Simulation summary

## Co(CH2CHCH2)(CO)2 + CH3CH2I → Co(CH2CHCH2)(C2H5)I(CO)2 (gas phase, oxidative addition)
PW6B95-D3(BJ)//ωB97X-D3(BJ) results
remark: the same calculation in ωB97M-V missed its lab check on activation energies; backside and radical paths weren't searched
H(TS) − H(separated reactants) at 298 K on the singlet (S = 0) surface: 111.8 kJ mol⁻¹